Calculated properties

β-Cu2P2O7 [C2/m], at 6 GPa by GGA-PBE -> D(E) averaged from about 0.4 eV below to about 0.4 eV above EF 0.466 states/eV per atom, maximum spin magnetic moment on a single atom 0.000 Bohr magnetons
Ti12Zn2TlSn [P-6m2] by GGA-PBEsol -> D(E) averaged from about 0.4 eV below to about 0.4 eV above EF 1.169 states/eV per atom
monoclinic Cr3Te4, no spin by GGA-PBE -> D(E) averaged from about 0.4 eV below to about 0.4 eV above EF 1.063 states/eV per atom
S2MoO9 [P-3m1] by GGA-PBEsol (remark: doubtful) -> D(E) averaged from about 0.4 eV below to about 0.4 eV above EF 0.207 states/eV per atom
KCoNiIn9 [P-6m2], +1.2% biaxial strain in the (10-10) plane by TPSS (remark: doubtful: the k-mesh, or the interpolation on it, may be too coarse) -> D(E) averaged from about 0.4 eV below to about 0.4 eV above EF 0.332 states/eV per atom
violarite (FeNi2S4) [Fd-3m], +0.75% biaxial strain in the (111) plane by GGA-PBEsol -> D(E) averaged from about 0.4 eV below to about 0.4 eV above EF 0.552 states/eV per atom, ΔE vs. the undeformed cell 0.940 meV/atom, average in-plane normal stress (+ tensile, − compressive) 1.449 GPa
TiSn3S4Te4 [C2/m], +3.6% shear strain between [100] and [010] by r²SCAN -> D(E) averaged from about 0.4 eV below to about 0.4 eV above EF 0.344 states/eV per atom, ΔE vs. the undeformed cell 2.715 meV/atom, shear stress σs 0.862 GPa
WMo2N3 [P-3m1], +3% biaxial strain in the (0001) plane by LDA -> D(E) averaged from about 0.4 eV below to about 0.4 eV above EF 0.466 states/eV per atom
AgS [I41/acd] by GGA-PBE (remark: doubtful) -> D(E) averaged from about 0.4 eV below to about 0.4 eV above EF 0.412 states/eV per atom
HfNbTi2O8 [Cmm2] by WC (remark: doubtful) -> D(E) averaged from about 0.4 eV below to about 0.4 eV above EF 0.354 states/eV per atom, spin polarization ratio near the Fermi energy 27.60 %
WTi3O8 [P2/m], at 2.5 GPa by GGA-PBEsol -> D(E) averaged from about 0.4 eV below to about 0.4 eV above EF 0.393 states/eV per atom
SnSi5C4Ge2 [P3m1] by optB86b-vdW -> D(E) averaged from about 0.4 eV below to about 0.4 eV above EF 0.205 states/eV per atom